First-principles data

hafnium oxide [Pca21], Sc_{Hf}, spin state with total moment 2 μB for defect charge +1 and 1 μB for defect charge 0 by HSE06 (remark: the same atoms are lower as another defect; such values missed their lab check) -> ħω_eff, charge state q = +1, along the +1/0 configuration coordinate 26 meV, E_rel (q = 0, from the q = +1 geometry) 1.26 eV, Huang–Rhys factor S for relaxation in charge state 0 from the geometry of charge state +1 37, ħω_eff, charge state q = 0, along the +1/0 configuration coordinate 29 meV, free-to-bound emission linewidth at 0 K (electron capture in charge state +1) 0.52 eV
V_O+NH near the interface of amorphous Al2O3 on amorphous SiO2, 1.2 angstroms inside the Al2O3 (amorphous) from interface 1 by HSE06 (remark: one site in one model; a nearby site is lower; a lower state of another sort isn't counted; includes a wider rearrangement of the stack; a lower structure may be missing; not checked against measurements) -> NH binding energy E_b (vs. free radical, positive = bound, E_F at a-Al2O3 midgap) 4.95 eV
amorphous oxide of In and Zn in the atomic ratio 2:1, O atom (of a hydroxyl; neighbours Zn at 2.09 Å (which has 3 O), In at 2.33 Å (6 O), In at 2.35 Å (6 O); H at 0.982 Å; 0.98 Å from the defect) at interstitial H (charge -1; as a hydroxyl; nearest metals Zn at 2.4 Å, Zn at 2.6 Å, In at 2.7 Å, In at 2.8 Å and In at 2.8 Å) by r²SCAN (remark: not checked against measurements; a learned potential made the glass; it may ionize in a larger cell; metals trap two of the electrons, and in HSE06 such forms are almost never as stable as charge +1; without the cell's charged background, about 0.2 eV higher per unit of positive charge; with the core hole its sign may differ) -> initial-state O 1s core-level binding energy shift relative to the O average in the defect-free film 0.99 eV, O 1s binding energy shift in the initial-state approximation, relative to the same atom without the defect 1.38 eV
(101)-oriented alpha-cristobalite SiO2 with 4.9 Q3 Si-OH surface sites per nm², band of the Hf-O stretch of OH bonded to Hf (one mode per cell) at the reacting site after the step Hf-O-H* + Hf(NMe2)4 → Hf-O-Hf(NMe2)3* + HNMe2 (earlier: HfCl4 binds at O-H and loses Cl as HCl, then H2O replaces the grafted group's Cl with OH, releasing HCl (three times)), A_cell = 1.6 nm² by r2SCAN+rVV10 (remark: such values missed their lab check in r2SCAN+rVV10; the product may have lower forms; less sure, as it couples to atoms that were held) -> harmonic normal-mode frequency 621 cm^-1, harmonic wavenumber ν̃ of the deuterated analogue (D instead of H) 600 cm^-1